First-principles data

Compound; Symmetry; Theory; Result
VBrCl; P3m1; r²SCAN+U+rVV10; "electron density of states mass 10 m_e; effective density of conduction states at 300 K 8.3e+20 per cm³; distance to the next conduction band of its spin 0.00 eV; hole mass 11 m_e; hole density of states mass 16 m_e; effective density of valence states at 300 K 1.6e+21 per cm³"
ZnHfN2; P3m1; r2SCAN meta-GGA; "electron density of states mass 7.4 m_e; effective density of conduction states at 300 K 5.1e+20 per cm³; distance to the next conduction band 1.73 eV; hole mass 0.58 m_e; hole density of states mass 1.2 m_e; effective density of valence states at 300 K 3.2e+19 per cm³"